- low quartz (SiO<sub>2</sub>), boron interstitial (B<sub>i</sub>): DD-RSH-CAM distance from the B atom to its nearest neighbour, O (charge +3) 1.48 Å, distance from the B atom to its nearest neighbour, O (charge +1) 1.29 Å, distance from the B atom to its nearest neighbour, O (charge -1) 1.30 Å, distance from the B atom to its nearest neighbour, O (charge -2) 1.43 Å
- monoclinic HfO<sub>2</sub> (P2<sub>1</sub>/c, No. 14), boron interstitial (B<sub>i</sub>): DD-RSH-CAM distance from the B atom to its nearest neighbour, O (charge +3) 1.43 Å, distance from the B atom to its nearest neighbour, O (charge +1) 1.40 Å, distance from the B atom to its nearest neighbour, O (charge -1) 1.41 Å
- rhombohedral YOF (R-3m), B on F's site: r2SCAN distance from the B atom to its nearest neighbour, O (charge +4) 1.39 Å, displacement of the B atom from the lattice site (charge +4) 1.52 Å, distance from the B atom to its nearest neighbour, O (charge +2) 1.41 Å, displacement of the B atom from the lattice site (charge +2) 0.89 Å, distance from the B atom to its nearest neighbour, Y (charge -3) 2.24 Å, displacement of the B atom from the lattice site (charge -3) 0.04 Å
- MgAl<sub>2</sub>O<sub>4</sub> spinel, boron atom occupying an oxygen lattice site (B<sub>O</sub>): r2SCAN (remark: this charge state isn't settled) distance from the B atom to its nearest neighbour, O (charge +5) 1.38 Å, displacement of the B atom from the lattice site (charge +5) 2.78 Å, distance from the B atom to its nearest neighbour, O (charge +3) 1.42 Å, displacement of the B atom from the lattice site (charge +3) 1.54 Å, distance from the B atom to its nearest neighbour, O (charge +2) 1.54 Å, displacement of the B atom from the lattice site (charge +2) 1.41 Å
- sapphire (Al<sub>2</sub>O<sub>3</sub>), boron atom occupying an oxygen lattice site (B<sub>O</sub>): DD-RSH-CAM distance from the B atom to its nearest neighbour, O (charge +5) 1.44 Å, displacement of the B atom from the lattice site (charge +5) 2.37 Å, distance from the B atom to its nearest neighbour, O (charge +3) 1.39 Å, displacement of the B atom from the lattice site (charge +3) 1.41 Å, distance from the B atom to its nearest neighbour, O (charge +2) 1.49 Å, displacement of the B atom from the lattice site (charge +2) 1.23 Å
- alpha-Ga2O3 (R-3c), B on Ga's site: DD-RSH-CAM (remark: this charge state isn't settled) distance from the B atom to its nearest neighbour, O (charge +4) 1.39 Å, displacement of the B atom from the lattice site (charge +4) 0.98 Å, distance from the B atom to its nearest neighbour, O (charge +3) 1.41 Å, displacement of the B atom from the lattice site (charge +3) 0.93 Å, distance from the B atom to its nearest neighbour, O (charge +1) 1.40 Å, displacement of the B atom from the lattice site (charge +1) 0.80 Å
- wurtzite BeO (P6<sub>3</sub>mc, No. 186), boron interstitial (B<sub>i</sub>): r2SCAN distance from the B atom to its nearest neighbour, O (charge +1) 1.22 Å, distance from the B atom to its nearest neighbour, O (charge 0) 1.28 Å, distance from the B atom to its nearest neighbour, O (charge -1) 1.38 Å, distance from the B atom to its nearest neighbour, O (charge -3) 1.50 Å
- α-quartz GeO2 (P3121), interstitial B: r2SCAN distance from the B atom to its nearest neighbour, O (charge +3) 1.34 Å, distance from the B atom to its nearest neighbour, O (charge -1) 1.32 Å
- anatase (TiO<sub>2</sub>), boron interstitial (B<sub>i</sub>): HSE06 distance from the B atom to its nearest neighbour, O (charge +3) 1.37 Å
- YAG (Y<sub>3</sub>Al<sub>5</sub>O<sub>12</sub>) (Ia-3d, No. 230), boron atom occupying an yttrium lattice site (B<sub>Y</sub>): r2SCAN distance from the B atom to its nearest neighbour, O (charge -2) 1.43 Å, displacement of the B atom from the lattice site (charge -2) 1.60 Å
- ferroelectric LiTaO<sub>3</sub>, boron atom occupying an oxygen lattice site (B<sub>O</sub>): DD-RSH-CAM distance from the B atom to its nearest neighbour, O (charge +5) 1.35 Å, displacement of the B atom from the lattice site (charge +5) 1.55 Å, distance from the B atom to its nearest neighbour, O (charge +3) 1.35 Å, displacement of the B atom from the lattice site (charge +3) 1.67 Å, distance from the B atom to its nearest neighbour, O (charge -1) 1.41 Å, displacement of the B atom from the lattice site (charge -1) 1.55 Å
- ferroelectric LiNbO<sub>3</sub> (R3c, No. 161), boron atom occupying an oxygen lattice site (B<sub>O</sub>): r2SCAN distance from the B atom to its nearest neighbour, O (charge -1) 1.38 Å, displacement of the B atom from the lattice site (charge -1) 1.57 Å, distance from the B atom to its nearest neighbour, Nb (charge -3) 2.08 Å, displacement of the B atom from the lattice site (charge -3) 0.79 Å
- cuprite (Cu<sub>2</sub>O), boron atom occupying an oxygen lattice site (B<sub>O</sub>): HSE06 distance from the B atom to its nearest neighbour, O (charge +1) 1.26 Å, displacement of the B atom from the lattice site (charge +1) 0.58 Å, distance from the B atom to its nearest neighbour, O (charge 0) 1.29 Å, displacement of the B atom from the lattice site (charge 0) 0.57 Å, distance from the B atom to its nearest neighbour, O (charge -1) 1.30 Å, displacement of the B atom from the lattice site (charge -1) 0.58 Å
- monoclinic ZrO2 (P21/c), B on Zr's site: r2SCAN (remark: this charge state isn't settled) distance from the B atom to its nearest neighbour, O (charge 0) 1.37 Å, displacement of the B atom from the lattice site (charge 0) 1.30 Å
- HfZrO4 (Cmmm), B on O's site, on the 4j site with 2 Hf + 1 Zr neighbours at a mean 2.10 Å: r2SCAN distance from the B atom to its nearest neighbour, O (charge +5) 1.38 Å, displacement of the B atom from the lattice site (charge +5) 2.37 Å, distance from the B atom to its nearest neighbour, Zr (charge -3) 2.13 Å, displacement of the B atom from the lattice site (charge -3) 0.71 Å
- cubic SrTiO3 (Pm-3m), interstitial B: HSE06 distance from the B atom to its nearest neighbour, O (charge +3) 1.36 Å
- HfSiO4 (I41/amd), B on Hf's site: DD-RSH-CAM distance from the B atom to its nearest neighbour, O (charge 0) 1.36 Å, displacement of the B atom from the lattice site (charge 0) 1.44 Å, distance from the B atom to its nearest neighbour, O (charge -1) 1.36 Å, displacement of the B atom from the lattice site (charge -1) 1.44 Å
- tetragonal BaTiO3 (P4mm), B on O's site, on the 1b site with 2 Ti neighbours at a mean 2.05 Å: DD-RSH-CAM (remark: the perfect host is probably unstable at 0 K; this charge state isn't settled) distance from the B atom to its nearest neighbour, O (charge +5) 1.36 Å, displacement of the B atom from the lattice site (charge +5) 2.40 Å, distance from the B atom to its nearest neighbour, O (charge +3) 1.34 Å, displacement of the B atom from the lattice site (charge +3) 0.82 Å, distance from the B atom to its nearest neighbour, Ti (charge -2) 2.05 Å, displacement of the B atom from the lattice site (charge -2) 0.12 Å
- paratellurite (TeO<sub>2</sub>), boron atom occupying a tellurium lattice site (B<sub>Te</sub>): HSE06 (remark: this charge state isn't settled) distance from the B atom to its nearest neighbour, O (charge +1) 1.33 Å, displacement of the B atom from the lattice site (charge +1) 0.80 Å, distance from the B atom to its nearest neighbour, O (charge -1) 1.35 Å, displacement of the B atom from the lattice site (charge -1) 1.32 Å, distance from the B atom to its nearest neighbour, O (charge -3) 1.37 Å, displacement of the B atom from the lattice site (charge -3) 1.35 Å
- ZnInGaO<sub>4</sub> (R3m, No. 160), boron interstitial (B<sub>i</sub>): HSE06 (remark: this charge state isn't settled) distance from the B atom to its nearest neighbour, O (charge +3) 1.37 Å
- romarchite (SnO), boron atom occupying an oxygen lattice site (B<sub>O</sub>): r2SCAN+rVV10 (remark: this charge state isn't settled) distance from the B atom to its nearest neighbour, O (charge +2) 1.32 Å, displacement of the B atom from the lattice site (charge +2) 0.70 Å, distance from the B atom to its nearest neighbour, Sn (charge -1) 2.21 Å, displacement of the B atom from the lattice site (charge -1) 0.09 Å
- B-Ta<sub>2</sub>O<sub>5</sub> (C2/c, No. 15), boron interstitial (B<sub>i</sub>): DD-RSH-CAM distance from the B atom to its nearest neighbour, O (charge +3) 1.38 Å, distance from the B atom to its nearest neighbour, O (charge +2) 1.36 Å, distance from the B atom to its nearest neighbour, O (charge +1) 1.43 Å